Simulation summary

When Pd<sub>7</sub>CuP<sub>2</sub> in I4/mmm, no. 139 is calculated with LDA (remark: doubtful: it includes the strain energy of another functional's geometry), the formation energy from the elements is -0.3 eV atom⁻¹.
We ran r²SCAN+rVV10 on MnNiV<sub>2</sub>O<sub>7</sub> in C2, no. 5 (remark: not the ground state; doubtful: it includes the strain energy of another functional's geometry) and found that its Ni<sub>2</sub>V<sub>2</sub>O<sub>7</sub>–Mn<sub>2</sub>V<sub>2</sub>O<sub>7</sub> mixing energy (C2/m endmembers as reference) is -3.713 meV atom⁻¹.
We ran PBEsol on the (110) surface of FeCo2Pt3Ni2 in P4mm (3.8 Å film) and found that its E<sub>vac</sub> − E<sub>F</sub> is 5.2 eV.
When the ordered Ge<sub>0.25</sub>Si<sub>0.75</sub>(100) surface in P-4m2, no. 115 (H-terminated 5.8 Å slab) is calculated with r2SCAN, the CBM depth below vacuum is 3.2 eV.